Computed values

At the HSE06 level, orthorhombic RuAgSn4 in Fmmm shows a density of states within about 0.4 eV of the Fermi energy of 0.300 states/eV per atom.
According to rMS-RPBEl, a neutral vacancy on the phosphorus sublattice in tetragonal LaPdGeP in P4/nmm (32-atom cell) has a density of states within about 0.4 eV of the Fermi energy of 0.505 states/eV per atom.
At the r2SCAN level, a neutral palladium-on-hafnium antisite defect in tetragonal HfPdCu in P4/nmm (24-atom cell) shows a density of states within about 0.4 eV of the Fermi energy of 0.443 states/eV per atom.
According to LDA, silicon incorporated on the carbon sublattice (site 2 of 2) in trigonal Nb4WC2N3 in P3m1 (25% Si) has a density of states within about 0.4 eV of the Fermi energy of 0.353 states/eV per atom.
At the HSEsol level, MoPt3 in P4/mmm shows a density of states within about 0.4 eV of the Fermi energy of 0.581 states/eV per atom.
At the PBEsol level, Mn substituting for Cu in IrCuAl6 in P4/mmm (1 in 4) shows a density of states within about 0.4 eV of the Fermi energy of 0.415 states/eV per atom, a spin polarization near the Fermi level of -5.82 % and a maximum spin magnetic moment on a single atom of 0.886 μ_B.
According to r2SCAN, orthorhombic Hf2TiRh2NiAl3 in Amm2 has a density of states within about 0.4 eV of the Fermi energy of 0.457 states/eV per atom.
According to r2SCAN, cadmium incorporated on the copper sublattice (site 1 of 3) in orthorhombic La2AuCu4Sn3 in C222 (1 in 12) has a density of states within about 0.4 eV of the Fermi energy of 0.410 states/eV per atom.
According to r2SCAN, a neutral vacancy on the oxygen sublattice in hexagonal Y3InO in P63/mmc (30-atom cell) has a density of states within about 0.4 eV of the Fermi energy of 0.858 states/eV per atom.
At the PBEsol level, a neutral vacancy on the yttrium sublattice (next to 12 Co and 4 Y) in rhombohedral MgY3Co8 in R3m (36-atom cell) shows a density of states within about 0.4 eV of the Fermi energy of 1.195 states/eV per atom, a spin polarization near the Fermi level of -55.29 %, a total spin magnetic moment of the cell of 26.76 μ_B and a maximum spin magnetic moment on a single atom of 1.461 μ_B.
At the HSE06 level, neutral interstitial helium in cubic ZrIn6 in Fm-3m (28-atom cell) shows a density of states within about 0.4 eV of the Fermi energy of 0.456 states/eV per atom.
According to LDA, nickel incorporated on the iron sublattice (site 4 of 4) in tetragonal Fe13Co2Pt in P4/mmm (7.69% Ni) has a density of states within about 0.4 eV of the Fermi energy of 1.003 states/eV per atom, a spin polarization near the Fermi level of -27.95 %, a total spin magnetic moment of the cell of 35.03 μ_B and a maximum spin magnetic moment on a single atom of 2.603 μ_B.